Within GGA-PBEsol, a sheet of LuLaTe6 (+1.2% biaxial strain in its plane) (remark: doubtful) is found to have an electron work function of 4.99 eV.

An atomically thin sheet of Bi3 O4 was studied in GGA-PBE, where its electron work function equals 4.48 eV.

Within r²SCAN, an atomically thin sheet of S4 Ta1 W1 (in-plane ε<sub>xx</sub> = ε<sub>yy</sub> = +3%) is found to have an electron work function of 6.05 eV.

An atomically thin sheet of Re1 S4 W1 was studied in GGA-PBE, where its electron work function equals 4.32 eV.

Within GGA-PBEsol, an atomically thin sheet of S2 Ta1 is found to have an electron work function of 5.97 eV.

An atomically thin sheet of ordered NbSe<sub>1.5</sub>S<sub>0.5</sub> was studied in revPBE (remark: doubtful), where its electron work function equals 5.58 eV.

An atomically thin sheet of C1 I1 Y1 (uniaxial Δa/a<sub>0</sub> = +3%, with a the shortest lattice vector) was studied in GGA-PBEsol, where its electron work function equals 4.45 eV.

Within GGA-PBEsol, an atomically thin sheet of S4 V1 W1 is found to have an electron work function of 5.90 eV.